Simulation summary

formula & space group & functional & N(E$_F$) [per eV per atom] \\
\hline
orthorhombic BaSrPt$_2$Sn$_4$ & Amm2, orthorhombic & r2SCAN & 0.36 \\
monoclinic FeTi$_6$S$_{12}$ & C2/m, monoclinic & r2SCAN & 0.27 \\
tetragonal LiCu$_2$P$_2$ & I4/mmm, tetragonal & r2SCAN & 0.18 \\
tetragonal Nb$_2$RhPt & P4/mmm, tetragonal & r2SCAN & 0.71 \\
Mg4Sn2Bi & P21/m & r2SCAN & 0.41 \\
monoclinic Y$_4$NiRh & C2/c, monoclinic & r2SCAN & 0.93 \\
DyIr2Si2 & P4/nmm & r2SCAN & 0.43 \\
orthorhombic LaCo$_6$Ga$_6$ & Immm, orthorhombic & r2SCAN & 0.42 \\
tetragonal TiTaPd & P4/nmm, tetragonal & r2SCAN & 0.73 \\
monoclinic Ba$_2$ZnSn$_2$ & C2/m, monoclinic & r2SCAN & 0.49 \\
hexagonal Ti$_3$Nb & P6$_3$/mmc, hexagonal & r2SCAN & 1.66 \\
trigonal YHf$_2$P$_3$ & P-3m1, trigonal & r2SCAN & 0.30 \\